Computed values

At the r2SCAN with semicore states level, an O atom (bonded to 1 Ga and 3 Zn at 1.84 to 2.17 Å) in a-InGaZnO4 (cooling rate 270 K/ps) (no defects, quench #7) (remark: such values missed their lab check; a learned potential made the glass) shows a ¹⁷O quadrupolar coupling constant C_Q of -3.62 MHz.
At the dielectric-dependent range-separated hybrid r2SCAN level, an adatom of O on free-standing monolayer GeSe (puckered) (remark: the same atoms are lower as another defect; one charge is never the lowest in HSE06 (negative U); such values missed their lab check) shows a charge-state transition level (-1/0) referenced to the VBM of 1.77 eV, a charge-state transition level (-1/0) under the CBM of 0.89 eV and an ε(0/-1) − E_vac of -3.75 eV.
At the HISS level, the complex formed by a substitutional germanium dopant and the hydrogen interstitial (Ge_Si–H_i) in diamond cubic Si (M_tot = 0 μ_B at q = +1, M_tot = 1 μ_B at q = 0) (remark: one charge is never the lowest (negative U); such barriers missed their lab check, and real ones can be far lower) shows an electron capture barrier from Marcus theory (initial charge state +1) of 0.10 eV.
At the r2SCAN+rVV10 level, the reaction HCl(g) → HCl(surface, split or whole) on wurtzite ZnO(10-10) (initially clean) at a coverage of 3.0 HCl/nm² (1.34 nm² supercell) (remark: not checked against measurements) shows an average reaction energy from zero to this coverage of -2.31 eV and an interval-averaged reaction energy (coverage from 1.5/nm² to the current coverage) of -2.28 eV.